DFT results

Y2ZnGa2O7 (Pnnm) by r2SCAN -> formation energy -2.8 eV per atom
V₂MoO₈ (Cm, no. 8) by r2SCAN -> formation energy -2.3 eV per atom
stannite Cu₂HgGeTe₄ (I4̄2m, no. 121) by r²SCAN+rVV10 -> formation energy -0.1 eV per atom
chalcopyrite lithium indium telluride by r²SCAN+rVV10 -> formation energy -0.7 eV per atom